- Ti2SnO5 in Pmmn: r2SCAN effective mass of electrons 1.42 m₀
- Zn3SeS2 in Cmc21: r2SCAN effective mass of electrons 0.18 m₀